Simulation summary

With r2SCAN, we obtain for the Li-Gd-Au compound Li2GdAu4 in I4/mmm a total magnetic moment per atom of 1.06 μB per atom.
With PBE, we obtain for LiGdSiO4 in I-4 a total magnetic moment per atom of 0.00 μB per atom.
With r2SCAN, we obtain for the Ba-Ni-In compound Ba7NiIn2 in Imm2 a total magnetic moment per atom of 0.09 μB per atom.
With r2SCAN, we obtain for the barium magnesium molybdenum oxide BaMg2MoO6 in P-1 a total magnetic moment per atom of 0.00 μB per atom.
With r2SCAN+rVV10, we obtain for ordered K1.5Na0.5S in P42/mcm a total magnetic moment per atom of 0.00 μB per atom.
With r2SCAN+rVV10, we obtain for the Na-Ag-Au-Bi compound Na3AgAu2Bi2 in C2/m a total magnetic moment per atom of 0.00 μB per atom.
Calculations on the strontium zinc nitride Sr2ZnN2 in I4/mmm with r2SCAN yield a total magnetic moment per atom of 0.00 μB per atom.
Calculations on the scandium magnesium hydride Sc3MgH6 in P-3m1 with r2SCAN yield a total magnetic moment per atom of 0.00 μB per atom.
With PBE, we obtain for CsB2F7 in P21212 a total magnetic moment per atom of 0.00 μB per atom.
Calculations on Sc2CuGa3 in P3m1 with r2SCAN yield a total magnetic moment per atom of 0.00 μB per atom.
With r2SCAN+rVV10, we obtain for FeSc2O5H in P-3m1 a total magnetic moment per atom of 0.00 μB per atom.
With r2SCAN, we obtain for the Np-In compound NpIn3 in Pm-3m a total magnetic moment per atom of 0.00 μB per atom.
Calculations on the sodium bismuth oxide Na7Bi3O10 in C2 with r2SCAN yield a total magnetic moment per atom of 0.00 μB per atom.
With r2SCAN, we obtain for the hafnium iron germanide Hf3Fe4Ge4 in Immm a total magnetic moment per atom of 0.00 μB per atom.
With r2SCAN+rVV10, we obtain for the cesium lutetium tin sulfide CsLuSnS4 in C2/m a total magnetic moment per atom of 0.00 μB per atom.
Calculations on URhGa5 in P4/mmm with PBE yield a total magnetic moment per atom of 0.00 μB per atom.
Calculations on the manganese nickel gold antimonide Mn2NiAuSb2 in P3m1 with r2SCAN (remark: the magnetic order is undecided) yield a total magnetic moment per atom of 0.00 μB per atom.
With r2SCAN+U, we obtain for the barium iron oxide Ba2Fe2O5 in Cmcm a total magnetic moment per atom of 0.00 μB per atom.
Calculations on C14 ReBe2 with r2SCAN yield a total magnetic moment per atom of 0.00 μB per atom.
Calculations on the yttrium bismuth telluride YBiTe3 in R3m with rev-vdW-DF2 yield a total magnetic moment per atom of 0.00 μB per atom.
Calculations on the copper palladium oxide Cu3PdO4 in P2/c with r2SCAN yield a total magnetic moment per atom of 0.00 μB per atom.
With r2SCAN, we obtain for Dy2SbO2 in I4/mmm (remark: 4f moments left out) a total magnetic moment per atom of 0.00 μB per atom.
Calculations on ErNiB2 in Pnma with PBE (remark: 4f moments left out) yield a total magnetic moment per atom of 0.00 μB per atom.
Calculations on the sodium yttrium fluoride NaYF4 in P3 with PBE yield a total magnetic moment per atom of 0.00 μB per atom.